{"compound": "In2Y4O", "space_group": "P21/m, no. 11", "system": "(001) face, terminated by In over Y", "method": "r²SCAN", "directionally averaged tensile surface stress [N/m]": 0.7}
{"compound": "Al2PtHf6", "space_group": "P-62m, no. 189", "system": "(11-20) face, terminated by 2 Hf over PtAl2 and, on the other side, terminated by Hf over 2 Hf", "method": "r²SCAN", "average surface energy of the two slab faces [J/m^2]": 2.12, "mean tensile surface stress τ (in-plane average) [N/m]": 1.1}